First-principles data

Ag2CdSiSeTe3 (Cm), (010) surface, 8.8 Å film by DFT-PBEsol -> conduction band minimum below the vacuum level 4.32 eV
BiInSe3 (Pnma), (100) surface, 9.8 Å film by DFT-r2SCAN -> conduction band minimum below the vacuum level 5.16 eV
NaAgF2 (C2/m), (100) surface, 13.6 Å film by r²SCAN+D4 -> conduction band minimum below the vacuum level 3.69 eV
ZrO2 (C2/m), (010) surface, 10.4 Å film by DFT-HSE06 -> conduction band minimum below the vacuum level 1.80 eV; vs measured: ZrO2 (phase not stated): electron affinity = 2.5 eV
Na2CdSiSe4 (I-4), (100) surface, 10.0 Å film by HSEsol -> conduction band minimum below the vacuum level 3.23 eV
Sc2Ga3AlN6 (Cmmm), (010) surface, 19.2 Å film by DFT-r2SCAN -> conduction band minimum below the vacuum level 3.06 eV
KBaSb (F-43m), (110) surface, 11.5 Å film by DFT (LDA) -> conduction band minimum below the vacuum level 2.50 eV
Ca2PbBr6 (P-31m), (10-10) surface, 18.9 Å film by DFT-PBEsol -> conduction band minimum below the vacuum level 2.70 eV
Ga2GeSe (I-42d), (110) surface, 4.0 Å film by HISS -> conduction band minimum below the vacuum level 3.53 eV
Zr2TiO6 (P42/mnm), (100) surface, 9.5 Å film by DFT-PBEsol -> conduction band minimum below the vacuum level 4.56 eV
LaTlSSe (R3m), (11-20) surface, 8.6 Å film by rMS-RPBEl -> conduction band minimum below the vacuum level 2.12 eV
HfPt2S3Se3, two-dimensional crystal by r²SCAN+rVV10 (remark: doubtful) -> conduction band minimum below the vacuum level 4.94 eV
Pt2SSe3, sheet by DFT-PBEsol (remark: doubtful) -> conduction band minimum below the vacuum level 4.56 eV
ordered Sn0.5Ge0.25Si0.25 (Pm), (010) surface, 6.4 Å film, hydrogen-capped by DFT-HSE06 -> conduction band minimum below the vacuum level 2.96 eV
PbCd2ZnSe4 (Cm), (010) surface, 6.4 Å film by HSEsol -> conduction band minimum below the vacuum level 3.45 eV
ordered Cd0.5Hg0.5Se (Cm), (010) surface, 10.8 Å film by DFT-PBEsol -> conduction band minimum below the vacuum level 4.72 eV
Ga4N3P, slab cut parallel to the (11-20) plane, about 8 Å thick (on the ordered crystal's own axes) by DFT-HSE06 (remark: doubtful: this k-mesh is coarse for a metal) -> conduction band minimum below the vacuum level 3.95 eV
HgGeS, slab cut parallel to the (11-20) plane, about 9 Å thick, with Pb for the outermost Ge by SOGGA -> conduction band minimum below the vacuum level 3.52 eV
CsNaPH (P3m1), (11-20) surface, 15.2 Å film by DFT-PBEsol -> conduction band minimum below the vacuum level 2.04 eV
NaF3 (R-3m), (11-20) surface, 5.6 Å film by vdW-DF2 -> conduction band minimum below the vacuum level 6.71 eV
Cd3HgS3Se (Cm), (010) surface, 4.2 Å film by DFT-PBEsol -> conduction band minimum below the vacuum level 3.89 eV
YZnAsO (R-3m), (11-20) surface, 3.9 Å film by DFT (LDA) -> conduction band minimum below the vacuum level 3.36 eV
ordered SnSe1.5Te0.5 (Pmn21), two-dimensional crystal, 1 layer by HSE12s (remark: doubtful) -> conduction band minimum below the vacuum level 5.22 eV
SrH2S2 (P-3m1), two-dimensional crystal, 1 layer by r²SCAN+D3(BJ) -> conduction band minimum below the vacuum level 0.95 eV